DFT results

When Cs2HfF4Cl2 [C2/m, No. 12] is calculated with DFT (r2SCAN), the E_form is -3.27 eV/atom.